First-principles data

ordered Ga<sub>0.5</sub>Al<sub>0.5</sub>P<sub>0.5</sub>Sb<sub>0.5</sub> [R3m], neutral P vacancy defect (Vac<sub>P</sub>), relative to the pure elements, supercell of 28 atoms / SevenNet-l3i5 (machine-learned potential) / formation energy: 2.09 eV